Calculated properties

Formula; Symmetry; System; Method; Remark; Result
CsTmZrSe4; P-1; -; r2SCAN+rVV10; -; bulk elastic modulus 30 GPa
SrZrGeO5; C2/c, No. 15; -; DFT (r2SCAN); -; mean atomic volume 14.1 A^3/atom
Ni7CoOSe15; P1, No. 1; -; DFT (r2SCAN); -; "maximum local moment m_max 1.27 μB; net magnetization 0.00 T; ferromagnetic stabilization energy relative to the lowest competing magnetic order -105 meV per magnetic atom"
KDySe2; R-3m, No. 166; -; r2SCAN+rVV10; 4f moments left out; net spin moment 0.00 μB per atom
Mn3Nb7O14; Cmcm, No. 63; -; DFT (r2SCAN); -; "modulus of rigidity 68 GPa; Young's modulus 177 GPa"
MnTa(PO4)3; R-3, No. 148; -; r2SCAN+U; -; mean atomic volume 12.9 A^3/atom
HfSe2S; P21/m; -; hybrid DFT (HSE06); -; calculated band gap 1.07 eV
CsGa3F8; P4/nmm, No. 129; -; derived from HSE06, and from the study of self-trapping (r2SCAN+rVV10, with the carrier's self-interaction removed), with any spin-orbit correction; -; calculated conduction band minimum relative to the small hole polaron level, with any spin-orbit correction to E_g 1.70 eV
zinc-blende GaN; F-43m; (331) surface; DFT (r2SCAN); may be polar; E_surf 2.64 J m-2
Sb7Te; R3m, No. 160; (0001) surface plane; r2SCAN+rVV10; -; E_surf 0.29 J m-2
Cs5SbO5; Pna21; no spin; DFT (r2SCAN); -; formation energy per atom -1.53 eV per atom
GaGeSe; R-3m, No. 166; temperature: 300, carriers: electrons, doping: 19; DFT (r2SCAN); -; P-wave modulus M as provided to AMSET 52 GPa
BaPbSnTeSe2; P3m1, No. 156; -; an optimally tuned hybrid (PBE-based, with a spin-orbit correction); -; calculated direct–fundamental bandgap difference (optimally tuned hybrid functional) 0.00 eV
Sc2MoO6; P2/c, No. 13; -; DFT (r2SCAN); -; "modulus of rigidity 75 GPa; Young's modulus 198 GPa"
RbMgBO3; P213; gap: HSE06, wavelength: 589, thickness: 500; an independent-particle absorption spectrum (r2SCAN, shifted to HSE06's gap); -; "calculated blueshift of the optical absorption onset from the electronic band gap 0.75 eV; refractive index at 589 nm 1.58; birefringence at a wavelength of 589 nm 0.000"
ZrCuH; P4/nmm; (112) surface; DFT (r2SCAN); -; E_surf 1.90 J m-2
Sr3Ag2Ga9; Immm, No. 71; -; DFT (r2SCAN); -; bulk elastic modulus 57 GPa
BeAl2SiN4; I-42m, No. 121; copper interstitial (Cu_i); r2SCAN, against HSE06's band edges; -; energy separation between the deepest defect level and the nearest band edge 1.32 eV
Li2Hf3N4; P63mc, No. 186; -; DFT (r2SCAN); -; "mass per unit volume 10.40 g/cm^3; ΔE vs. competing phases 112 meV/atom; cohesive energy 6.11 eV per atom; Fermi-level density of states 0.15 per eV per atom"
Y2ZnSe4; P63mc, No. 186; -; DFT (r2SCAN); -; mean atomic volume 27.1 A^3/atom
CuGe2N3; Cmc21; -; DFT (r2SCAN); -; mean atomic volume 12.2 A^3/atom
TaW3Ir4; Pmm2, No. 25; -; DFT (r2SCAN); -; "mass per unit volume 20.61 g/cm^3; ΔE vs. competing phases 88 meV/atom; cohesive energy 7.91 eV per atom; Fermi-level density of states 0.68 per eV per atom"
Heusler Ru2HfSn; Fm-3m; -; r2SCAN+rVV10; -; net spin moment 0.00 μB per atom
CsLi2AlO3; Ama2, No. 40; -; DFT (r2SCAN); -; bulk elastic modulus 75 GPa